Computed values

compound, space group, case, functional, remark, theoretical band gap [eV]
ZnCo3, P4/mmm, -, PBEsol+SOC, -, 0.00
calcium dioxide, Pna2_1, -, HSE06, -, 5.90
IrFr3F6, Fm-3m, "(110) surface plane, t_film = 13.6 Å", HSE06, "doubtful: the cells may differ in a second way, such as a distortion that only some of them made, so their differences needn't come from the stated change", 2.99
AgLaCaTe3, P2_1/m, -, HSE12s, -, 1.14